[rev-vdW-DF2] CH3CH2CH2* dissociation to CH3CH2CH* + H* at the (321) surface of molybdenum (remark: not checked against measurements): reaction energy (each species adsorbed separately) = -0.11 eV